compound, symmetry, case, functional, "distance of the anion vacancy's deepest level from a band edge, by DD-RSH-CAM [eV]", "defect's donor level by DD-RSH-CAM, below the conduction-band bottom [eV]"
AgMgGaSe3, Cm, vacancy on the Se sublattice, the study of a defect in DD-RSH-CAM (with r2SCAN+rVV10's lattice and size correction), 0.56, 1.32